Simulation summary

1. gallium nitride (GaN), strontium atom occupying a gallium lattice site, charge 0, spin 1/2, about Cs symmetry, nucleus: Ga with 4 N at 1.94 to 2.00 Å, 4.94 Å from the atom with the most spin: HSE06 (remark: the isotropic part lacks core polarization) A_iso(⁶⁹Ga) -4.69 MHz, b(⁶⁹Ga) (axial hf term, A∥ = a + 2b) 0.17 MHz